Simulation summary

We ran DFT-LDA on orthorhombic In2BSbAs2 (space group Imm2, orthorhombic) (+1% strain applied along the [100] axis) and found that its density of states N(E) averaged over approximately EF ± 0.2 eV is 0.119 states/eV per atom.

When tetragonal W2FePt9 (space group P4/mmm, tetragonal) is calculated with DFT (PBEsol), the volume is 14.9 Å³/atom.